Computed values

When ordered NaAl0.25Ga0.75O2 (P1) is calculated with PBEsol, the E_f is -2.11 eV atom⁻¹.
When ordered Ge0.25Sn0.75Te0.25Se0.75 (Immm) is calculated with PBEsol, the E_f is -0.34 eV atom⁻¹.